B3LYP-D4/C-PCM with no outer waters run on [Ag(C3H3N2)2]⁻ dissolved in water, linear, singlet, ligand bound by 2 ring N; ligand, in any protonation state: imidazole finished: bond length from Ag to the ligand's ring N = 2.078 Å